According to DFT (r2SCAN), triclinic CaNbO$_{3}$ (P-1, triclinic) has a density-of-states mass of conduction electrons of 3.4 m_0, an effective density of states in the conduction band at 300 K of 1.5e+20 cm⁻³, a gap to the next-higher conduction band of 0.71 eV, a hole effective mass m$_{p}$* of 2.6 m_0, a density of states effective mass of holes of 4.5 m_0 and an effective valence band density of states (300 K) of 2.4e+20 cm⁻³.

At the DFT (r2SCAN) level, tetragonal BaPb$_{3}$Br$_{4}$F$_{4}$ (P4mm, tetragonal) shows a density-of-states mass of conduction electrons of 0.53 m_0, an effective density of states in the conduction band at 300 K of 9.7e+18 cm⁻³, a gap to the next-higher conduction band of 0.68 eV, a hole effective mass m$_{p}$* of 2.5 m_0, a density of states effective mass of holes of 3.0 m_0 and an effective valence band density of states (300 K) of 1.3e+20 cm⁻³.

According to r²SCAN+rVV10, trigonal PbHfCl$_{6}$ (P-31c, trigonal) has a density-of-states mass of conduction electrons of 19 m_0, an effective density of states in the conduction band at 300 K of 2e+21 cm⁻³, a gap to the next-higher conduction band of 0.00 eV, a hole effective mass m$_{p}$* of 3.5 m_0, a density of states effective mass of holes of 8.2 m_0 and an effective valence band density of states (300 K) of 5.8e+20 cm⁻³.

At the DFT (r2SCAN) level, cubic ZnRh$_{5}$S$_{8}$ (F-43m, cubic) shows a density-of-states mass of conduction electrons of 0.98 m_0, an effective density of states in the conduction band at 300 K of 2.4e+19 cm⁻³, a splitting between the lowest CB and the next like-spin CB of 0.08 eV, an energy offset to the CBM of the other spin channel of 0.74 eV, a hole effective mass m$_{p}$* of 3.0 m_0 and a density of states effective mass of holes of 8.3 m_0.